Computed values

TiPt3 (I4/mmm), (100) surface, 9.7 Å film; DFT (r2SCAN); surface energy: 2.46 J/m²
K$_3$OBr(100) (P4/mbm, no. 127), 7.3 Å film; hybrid DFT (HSE06); surface energy: 0.24 J/m²
Zn$_2$Au$_2$MgSr(11$\bar{2}$0) (P$\bar{3}$m1, no. 164), 6.7 Å film; DFT (r2SCAN); surface energy: 0.96 J/m²
HgSnBi2 (Fm-3m), (110) surface, 5.4 Å film; PET-OMAD-S (machine-learned potential); surface energy: 0.28 J/m²
RhFeTi$_4$(110) (P4/mmm, no. 123), 8.5 Å film; DFT-PBEsol; surface energy: 2.23 J/m²
Zn$_3$Ca$_2$Sr$_2$(10$\bar{1}$1) (R$\bar{3}$m, no. 166), 8.9 Å film; HSE12 (remark: doubtful: it includes the strain energy of another functional's geometry); surface energy: 0.59 J/m²
Ca2Rh6B (Fm-3m), (111) surface, 9.3 Å film; BEEF-vdW (remark: doubtful: it includes the strain energy of another functional's geometry); surface energy: 1.43 J/m²
RhLa$_2$As$_2$(11$\bar{2}$0) (P6$_3$/mmc, no. 194), 8.5 Å film; rev-vdW-DF2 (remark: doubtful: it includes the strain energy of another functional's geometry); surface energy: 1.27 J/m²
LaSr$_2$F$_8$(001) (Immm, no. 71), 6.1 Å film; hybrid DFT (HSE06) (remark: doubtful: it includes the strain energy of another functional's geometry); surface energy: 0.65 J/m²
Al4PAs2Sb (I-42m), (100) surface, 5.7 Å film; DFT (LDA) (remark: doubtful: it includes the strain energy of another functional's geometry); surface energy: 0.57 J/m²
ordered PbSe$_{0.5}$Te$_{0.5}$(100) (Pmn2$_1$, no. 31), 11.1 Å film; SevenNet-l3i5 (machine-learned potential); surface energy: 0.30 J/m²
CuPt$_3$(11$\bar{2}$0) (R$\bar{3}$m, no. 166), 6.8 Å film; DFT-PBEsol; surface energy: 2.31 J/m²
Cu$_5$Pd$_4$(100) (I4/mmm, no. 139), 8.0 Å film; MACE-MPA-0 (machine-learned potential); surface energy: 1.53 J/m²
HfRuGa (P-62m), (10-10) surface, 6.1 Å film; DFT-PBEsol; surface energy: 2.57 J/m²
AlCu$_5$(10$\bar{1}$0) (P$\bar{6}$2m, no. 189), 15.3 Å film; vdW-DF3-opt2 (remark: doubtful: it includes the strain energy of another functional's geometry); surface energy: 1.91 J/m²
Tl$_5$LaTe$_4$(010) (C2/m, no. 12), 6.9 Å film; N12 (remark: doubtful: it includes the strain energy of another functional's geometry); surface energy: 0.22 J/m²